First-principles data

Zr4CdC2As (space group P-6m2) / DFT (r2SCAN) / formation energy: -0.91 eV per atom
MgLa<sub>2</sub>Co<sub>2</sub> intermetallic (space group Cmmm, orthorhombic) / DFT (PBEsol) / formation energy: -0.06 eV per atom
magnesium zinc germanide (MgZnGe) (space group P6<sub>3</sub>/mmc, hexagonal) / DFT (r2SCAN) / formation energy: -0.07 eV per atom
NiB2SiO6 (space group R-3) / GAM / formation energy: -1.76 eV per atom